Crystal; Case; Theory; Remark; Log10 of the defect's diffusivity in cm²/s (charge +1, at 100 °C); Log10 of the defect's diffusivity in cm²/s (charge +1, at 200 °C); Log10 of the defect's diffusivity in cm²/s (charge +1, at 300 °C); Log10 of the defect's diffusivity in cm²/s (charge +1, at 400 °C)
H interstitial defect in a low-density amorphous InGaZnO4 network (5.24 g cm⁻³); independent structural model 2 with 168 atoms; DD-PBE0 + transition-state theory with r2SCAN prefactors; "a learned potential made the glass; the activation energy is too high, to judge by measurements"; -16.1; -13.3; -11.5; -10.1